Simulation summary

With r2SCAN, we obtain for the tetragonal ThPt2Al2 (112) surface (space group P4/nmm, tetragonal) a work function of 3.88 eV.
Calculations on orthorhombic FeCo5 (space group Cmmm, orthorhombic) with revTPSS yield a volume of 10.6 Å³ per atom.